Computed values

Calculations on tetragonal InMn$_{2}$CuTe$_{4}$ (I-42m) (transition: Néel) with PBE force theorem, Monte Carlo yield a Néel temperature T_N from force-theorem exchange parameters of 297 K.
Calculations on VCo2Zn (Fm-3m) (transition: Néel) with PBE force theorem, Monte Carlo yield a Néel temperature T_N from force-theorem exchange parameters of 185 K.